First-principles data

We ran DFT-PBEsol on the step edge parallel to [1-10] between (110) terraces of WSi2 (C11b structure, unreconstructed, one layer high, from the vicinal (1 1 -1) surface with terraces 7.8 Å wide, lowest-energy edge termination in PBEsol at midway chemical potentials, whose least coordinated atom is Si with 5 neighbours, with 1 more Si atom per period than the crystal and its terraces would have) and found that its relaxation-induced lowering of the step energy E_step per repeat unit along the edge is 64 meV, its number of extra broken bonds per step period relative to the terraces (3.13 Å cutoff) is 4, its translational period parallel to the ledge is 4.53 angstrom and its h_step is 2.27 angstrom.
We ran DFT-PBEsol on the [-12-10]-oriented step edge, as found on vicinal surfaces inclined toward (0001), on the (10-11) face of hexagonal Ru [P6_3/mmc] (unreconstructed, terrace ending in a close pair of planes, one layer high, from the vicinal (20-23) surface with terraces 10.8 Å wide, lowest-energy edge termination in PBEsol, whose least coordinated atom is Ru with 7 neighbours) and found that its relaxation-induced lowering of the step energy E_step per repeat unit along the edge is 90 meV, its number of extra broken bonds per step period relative to the terraces (3.15 Å cutoff) is 1.38, its translational period parallel to the ledge is 2.69 angstrom and its h_step is 2.04 angstrom.